{"compound": "low quartz (SiO2)", "system": "substitutional chromium on the silicon site (CrSi), under the most favourable growth conditions for the dopant, Δμ_Cr = -4.49 eV and Δμ_Si = -6.86 eV relative to the elemental phases", "method": "r²SCAN with HSE06 band edges", "remark": "the defect may not keep this charge in a larger cell; an unsure finite-size correction; not checked against measurements", "defect formation energy of the -3 charge state for EF at the valence band edge [eV]": 22.38}
{"compound": "bare Ta(110)", "system": "surface Ta atom (bonded to 10 Ta, and to 2 Cl of the adsorbate; level with the adsorbate-free surface's top heavy atom) beside reacted WCl5 (split into ClW (on Ta) and 4 × Cl (on Ta)), coverage 0.81 per nm²", "method": "RPBE ΔSCF on r²SCAN+rVV10 geometries", "remark": "its lab check passed, but had no case like this; other products may be lower", "Ta 4f7/2 binding energy (referenced to the Fermi level, calibrated to one measured line) [eV]": 22.17, "EB(Ta 4f7/2) − EB(substrate Ta 4f7/2) [eV]": 0.60}
{"compound": "Ga2O3 (amorphous)", "system": "O atom (bonded to 3 Ga; 2.78 Å from the defect) at an O vacancy holding two H (charge 0; as two H on metals; the missing O was bonded to 3 Ga; nearest metals Ga at 1.8 Å, Ga at 1.9 Å, Ga at 2.0 Å, Ga at 2.8 Å and Ga at 3.2 Å)", "method": "LAK on r²SCAN geometries", "remark": "such values missed their lab check; a learned potential made the glass", "¹⁷O quadrupolar coupling constant C_Q [MHz]": 5.02}
{"compound": "Si(100)-(2×1):F with one F on each dimer atom", "system": "etch step (*Si)SiF3 + Cl(g) → *Si• + SiClF3(g) (Cl• breaking the last Si-Si back bond; once the site has reacted with 2 F2), periodic surface cell, 1.18 nm² in area", "method": "HSE06-D3(BJ)//r²SCAN+rVV10 with a CCSD(T) cluster correction", "remark": "not checked against measurements; its electronic state is in doubt", "ΔE_des of the gaseous product [eV]": 0.41}